Sc8GeAs5 in I-4, No. 82 / r2SCAN+rVV10 / DOS within ~0.4 eV of E_F 0.849 states/eV per atom
GaIr7 in Fm-3m, No. 225 / DFT-PBEsol / DOS within ~0.4 eV of E_F 0.824 states/eV per atom / isotropic shear modulus μ (Hill approximation) 191.0 GPa / E_VRH 484.9 GPa / elastic tensor component C11 540.2 GPa / elastic tensor component C12 255.2 GPa / elastic tensor component C44 232.4 GPa
Al2Pd8Sb in C2/m, No. 12 / r2SCAN+SOC / DOS within ~0.4 eV of E_F 0.386 states/eV per atom
AgSbSeS2 in Cm, No. 8 / DFT-r2SCAN / DOS within ~0.4 eV of E_F 0.402 states/eV per atom / mixing enthalpy with respect to C2/m AgSbSe3 and C2/m AgSbS3 6.807 meV/atom
Ru5Si3 in P63/mcm, neutral Ru-on-Si antisite, 32-atom cell / DFT-PBEsol / DOS within ~0.4 eV of E_F 0.762 states/eV per atom
Hf2TeSe7 in Pm / DFT (LDA) / DOS within ~0.4 eV of E_F 0.186 states/eV per atom
Ru2Sc3Mg in P4/mmm, No. 123, Ag dopant on a Mg site, 25% Ag / OFR2 / DOS within ~0.4 eV of E_F 0.556 states/eV per atom
Hf2Si in I4/mcm, No. 140, Ir dopant on a Si site, 1 in 8 / rSCAN / DOS within ~0.4 eV of E_F 0.632 states/eV per atom
CuPd6Nb in P4/mmm, No. 123, neutral antisite Cu on the Nb sublattice, 32-atom cell / DFT-HSE06 / DOS within ~0.4 eV of E_F 0.615 states/eV per atom
rock-salt InSe in Fm-3m, Li substituting for In, 1 in 16 / DFT (LDA) / DOS within ~0.4 eV of E_F 0.403 states/eV per atom
NbZr2HfTe8 in P-1, No. 2 / DFT-r2SCAN / DOS within ~0.4 eV of E_F 0.414 states/eV per atom
InCu3Ag2 in P3m1, No. 156, Mg dopant on an Ag site (site 3 of 4), 1 in 16 / DFT-PBEsol / DOS within ~0.4 eV of E_F 0.314 states/eV per atom
Sn3Rh4As in Pm, No. 6, Pd dopant on a Rh site (next to 1 As, 2 Rh and 5 Sn), 1 in 16 / DFT-HSE06 / DOS within ~0.4 eV of E_F 0.272 states/eV per atom
AlSc2Si2 in Immm, No. 71, neutral Si vacancy, 40-atom cell / DFT-HSE06 / DOS within ~0.4 eV of E_F 0.360 states/eV per atom
FeCaO2 in P4/mmm, No. 123 / r2SCAN+SOC / DOS within ~0.4 eV of E_F 0.604 states/eV per atom / maximum spin magnetic moment on a single atom 3.669 μ_B / maximum on-site orbital magnetic moment (absolute value) 0.094 μ_B
Sc3AuO in I4/mcm, neutral O vacancy, 30-atom cell / DFT-HSE06 / DOS within ~0.4 eV of E_F 0.237 states/eV per atom